crystal; symmetry; system; method; remark; result
gaseous SnCl4(thf); -; name: tetrachloro(tetrahydrofuran)tin; ωB97M-V//ωB97X-D3(BJ); not checked against measurements; "first vertical ionization energy 10.91 eV; adiabatic ionization energy (AIE) with the cation as a loose complex of fragments 9.46 eV; vertical EA 0.83 eV; adiabatic electron affinity (optimised anion fragmented but still loosely held together) 2.17 eV; anion VDE (anion is a weakly bound complex of fragments) 3.93 eV"
monoclinic HfO2; P21/c; vacancy of Hf, net spin 0 μB at charge -2 and 1 μB at charge -3, in a metastable form at charge -2; HSE; "one charge is never the lowest (negative U); one vibration describes it poorly; from an extrapolated curve; such values missed their lab check"; S (q = -2, from the q = -3 geometry) 51
gas-phase reaction AlH2(EtCp) → AlH(EtCp) + H; -; -; r2SCAN-D4//PBE0-D3(BJ); not checked against measurements; ΔH_rxn at 298 K 319.0 kJ/mol
clean (0001) facet of Ru; -; "tricarbonyl(trimethylenemethane)ruthenium adsorbed on a full inhibitor layer of isopropanol (bound by iPrOH → C3H7O* + ½ H2; 3.8 per nm²), less one molecule per cell,, 1.57 nm² supercell"; transition-state theory on rev-vdW-DF2//r2SCAN+rVV10; "not checked against measurements; the inhibitors move aside, over an unknown barrier; with estimated vibrations"; "Arrhenius activation energy for molecular desorption (250 °C) 2.55 eV; log10 of the first-order rate constant for molecular desorption in s⁻¹ at 150 °C -12.3; log10 of the first-order rate constant for molecular desorption in s⁻¹ at 250 °C -6.4; log10 of the first-order rate constant for molecular desorption in s⁻¹ at 350 °C -2.5"
gas-phase dissociation benzotriazole → C6H4N3 (SMILES c1ccc2c(c1)[N]N=N2) + H; -; -; B2GP-PLYP-D3(BJ)//ωB97X-D3(BJ); "not checked against measurements; spin-contaminated"; energy required to break the bond at T = 0 K 4.60 eV
rhombohedral indium gallium zinc oxide; #160; In-site Si (Si_In), ordered cell, q = +1, no phonon-electron scattering, n_def = 1e20 cm⁻³, isotropic average; HSE06 (partly with r2SCAN force constants) + T-matrix and Boltzmann transport; "the same calculation in r2SCAN missed its lab check on dopants that give free carriers; the defect's scattering is probably a little low; the real, disordered material conducts heat much less well; probably a little high, from the phonon mesh"; "decrease in the lattice contribution to the thermal conductivity at 300 K 12 %; additional thermal resistivity at 300 K 5.2 m K/kW"
unpassivated IrO₂(110) surface; -; etch step CH3Cl(g) → CH3 (on 1 Ir) + Cl (on 1 Ir) (CH3Cl breaking its C-Cl bond), 1.20 nm² surface cell; transition-state theory on rev-vdW-DF2//r2SCAN+rVV10; "not checked against measurements; its electronic state is in doubt"; "log10 of the reaction rate per free site (s⁻¹) from the gas at 1 Torr and 600 °C 4.2; log10 of the kinetic constant in s⁻¹ for the adsorbed molecule passing over the barrier at 25 °C -1.6; log10 of the kinetic constant in s⁻¹ for the adsorbed molecule passing over the barrier at 250 °C 4.2; log10 of the kinetic constant in s⁻¹ for the adsorbed molecule passing over the barrier at 600 °C 7.3"
monoclinic P21/c phase of HfO₂ with 75% of its cations replaced by Zr plane by plane in adjacent cation planes normal to a of the polar phase; -; supercell of Zr₂₄Hf₈O₆₄, σij = 0 for all components; r2SCAN+rVV10; -; "mass density ρ 6.916 g/cm³; effective polar-mode frequency 349 1/cm"
Mo(110) (one adatom); -; reaction Mo(HCOO)* → Mo(HCOO)(g) at the added Mo atom (originally bonded to 4 Mo), 1.75 nm² surface cell; r2SCAN+rVV10; not checked against measurements; desorption energy (E_des) of the etch product 6.40 eV
a single W adatom on W(110) under 1.5% of biaxial compression; -; -; RPBE; not checked against measurements; lowest-barrier direction's hop activation energy 0.906 eV
formation of Ni(TMEDA)Cl* and Al(C₂H₅)₂Cl* from Ni(TMEDA)Cl₂* and Al(C₂H₅)₂* over Al/Ni-terminated NiAl(110); -; tmeda: tetramethylethylenediamine; RPBE//rev-vdW-DF2; further bonds break past the saddle; E_act vs. separately adsorbed reactants 0.51 eV
amorphous indium-gallium oxide (1:1 In:Ga); -; "O atom (of a hydroxyl; neighbours Ga at 1.92 Å (which has 5 O), In at 2.21 Å (4 O), In at 2.65 Å (7 O); H at 1.013 Å; 1.01 Å from the defect) at interstitial H (charge -1; as a hydroxyl; nearest metals Ga at 2.3 Å, In at 2.5 Å, In at 2.7 Å, In at 2.7 Å and In at 2.9 Å)"; r2SCAN ΔSCF; "a learned potential made the glass; metals trap two of the electrons, and in HSE06 such forms are almost never as stable as charge +1; without the cell's charged background, about 0.2 eV higher per unit of positive charge"; core-electron binding energy shift ΔCEBE of O 1s from the O mean in the defect-free film 0.32 eV
amorphous In-Zn oxide (In:Zn = 2:1); -; "O vacancy holding one H (charge 0; as H on metal; the missing O was bonded to 2 In and 1 Zn; nearest metals In at 2.0 Å, In at 2.0 Å, Zn at 3.0 Å, Zn at 3.3 Å and In at 3.7 Å)"; r²SCAN; "not checked against measurements; a learned potential made the glass; it may ionize in a larger cell; this form is never the stable one in HSE06"; "standard deviation σ of the entire In, Ga and H hyperfine pattern in ESR 458.9 mT; standard deviation of the full EPR spectrum due to In, Ga and H hyperfine splittings excluding the largest-contributing nucleus 39.2 mT; spin participation number divided by the number of atoms in the cell (N ≈ 170) 0.036"
methylated amorphous SiO2 (a model of SiOCH), with 2.8 Si-CH3 and 1.4 OH per nm²; -; "reaction O-[C3H9Si]* + Si2Cl6 → O-Si(SiCl3)Cl2* + [C3H9Si]Cl at a full inhibitor layer of (dimethylamino)trimethylsilane (bound by SiMe3(NMe2) + H* → SiC3H9* + C2H7N; 0.7 per nm²), 1.45 nm² cell, gas at 10 Pa"; transition-state theory on ωB97M-V//r2SCAN+rVV10; "not checked against measurements; an unconfirmed saddle; one patch of a glass that a learned potential made; the slab may have a lower form; with estimated vibrations"; log10 of the first-order rate constant for reaction of the adsorbed species, in s⁻¹, at 400 °C -5.4
hydroxyl-terminated α-Al₂O₃(0001) at a bridging OH coverage of 15.3 nm⁻²; -; "surface Al atom (bonded to 5 O; 1.4 Å below the adsorbate-free surface's top heavy atom) beside intact adsorbed BCl3, surface concentration Γ = 0.73 nm⁻²"; r2SCAN+rVV10; a bond of the surface opens; "shortest Al–O bond 1.79 Å; longest Al-O bond distance 1.89 Å"
tetragonal (P42/nmc) Hf0.5Zr0.5O2 with Ge on 6.25% of the cation sites; -; clamped to the polar phase's (111) plane at +2% biaxial strain, in its own lowest orientation, one quasi-random Hf15Zr15Ge2O64 cell; DFT-LDA; "not checked against measurements; the tetragonal cell is distorted, and is tetragonal only on average"; mean optical dielectric constant 5.26
SiCl₂ adsorbed on Si(100)-(2×1) with one OH and one H per dimer, all OH on the same side of the row; -; coverage 0.85 per nm², reacted: SiOHCl2 (with OH from the surface, on Si); RPBE-D3//r2SCAN+rVV10; "not checked against measurements; other products may be lower"; reactive chemisorption energy, gas-phase reference (negative = exothermic) -2.27 eV
Ce-doped tetragonal ZrO₂ (P42/nmc) with 6.25% of the cation sites substituted; -; on a (001) polar-phase template at +1% epitaxial strain, in its own energetically favored orientation, one Zr₃₀Ce₂O₆₄ quasirandom configuration; r2SCAN+rVV10; not checked against measurements; mean optical dielectric constant 5.18
Be and Si co-doped wurtzite GaN (8.33% and 8.33% of cation sites, respectively); -; unstressed, disorder represented by a single Ga₄₀Be₄Si₄N₄₈ quasirandom cell; HSE; not checked against measurements; thickness-extensional coupling factor squared, k_t² 1.0 %
a free-standing (100) film of 6 cation layers cut from rutile (P42/mnm) TiO2; -; 2×2 cell, with 5 H2O taken up on each face per 54 Å² cell; LDA on r2SCAN+rVV10 geometries; "not checked against measurements; some molecules are loosely bound and turn easily; sensitive to the arrangement of H"; absolute vacuum-level difference between the two surfaces 0.01 eV
surface reaction MoBr₄_ads + Si_ads → MoBr₃_ads + SiBr_ads on Si-terminated tetragonal MoSi₂(112); -; -; rev-vdW-DF2; a lower path, on which other bonds change too, may exist; "dTS(Mo-Br), breaking bond 3.08 Å; TS Br···Si distance (bond formation) 2.42 Å; absolute value of the transition-state imaginary frequency, frozen slab 41 1/cm; Bader charge on the adsorbate in the transition state (net) -0.79 e; ZPE correction to Ea,fwd 0.00 eV"
neutral loss of PF₃ on electron ionization of gaseous IrH(PF₃) (products: IrH⁺ + PF₃ + 2 e⁻); -; -; B2GP-PLYP-D3(BJ)//ωB97X-D3(BJ); "not checked against measurements; includes a large, rough spin-orbit shift"; reaction threshold energy from thermochemistry at 0 K 11.37 eV
In on Bi's site in free-standing monolayer BiOCl; -; -; HSE; "one charge is never the lowest in HSE06 (negative U); such values missed their lab check"; "(1-/0) acceptor level above the valence band 3.49 eV; (1-/0) acceptor level below the conduction band 0.27 eV; ε(0/-1) vs. vacuum -4.68 eV; (2-/1-) double acceptor level above the valence band 3.05 eV; (2-/1-) double acceptor level below the conduction band 0.72 eV; ε(-1/-2) vs. vacuum -5.13 eV"
(101̄0) slab in vacuum with 4 cation layers cleaved from bulk wurtzite GaN (space group P6_3mc); -; clean surface; r2SCAN+rVV10; not checked against measurements; "⟨q_Bader⟩ of cations in cation layer 1 (surface layer = 1, average of both faces) 1.57 e; ⟨q_Bader⟩ of cations in cation layer 2 (surface layer = 1, average of both faces) 1.61 e"